First-principles data

MS-PBEl gives CoPS in Pmn21, no. 31 (uniaxial strain ∥ [100]: -1%) an energy relative to the unstrained cell of 1.126 meV/atom and a uniaxial stress, positive in tension of -2.579 GPa. r2SCAN meta-GGA gives Al3PO7 in R3m a lattice constant a of 7.700 Å, a lattice constant c of 6.509 Å, a density of 3.337 g/cm³, a mean distance to the nearest neighbour of 1.674 Å and a mean distance from Al to its 5 nearest neighbours of 1.860 Å. GGA-PBEsol predicts that Au3LaB in Pm-3m, no. 221 has a Poisson's ratio (Hill average) of 0.425, a longitudinal speed of sound in a polycrystal of 3.413 km/s, a transverse speed of sound in a polycrystal of 1.231 km/s and an elastic Debye temperature of 157.2 K. r²SCAN-L gives Ti2Si in I4/mcm, no. 140 a density of states within about 0.2 eV of the Fermi level of 0.494 states/eV per atom. HSE06 hybrid DFT gives ordered Mg0.5Cd0.5SnP2 in I-4, no. 82 a calculated smallest direct gap of 1.706 eV. MACE-MPA-0 (machine-learned potential) gives WHfO4 in I41md, no. 109 a shear modulus (Hill average) of 73.53 GPa, a Young's modulus (Hill average) of 197.2 GPa, an elastic constant C11 of 355.2 GPa, an elastic constant C12 of 64.60 GPa, an elastic constant C13 of 169.9 GPa and an elastic constant C33 of 372.4 GPa. GGA-PBEsol gives Zn2AuMg in P4/mmm, no. 123 a formation energy of -0.25 eV per atom. r2SCAN meta-GGA predicts that KNa4CuO2Se in P4/mmm (+1.5% uniaxial strain along [001]) has a lowest optical phonon at the zone centre (negative if imaginary) of 71.72 cm⁻¹, a mean electronic relative permittivity of 3.333 and a long-wavelength refractive index (mean over directions) of 1.826.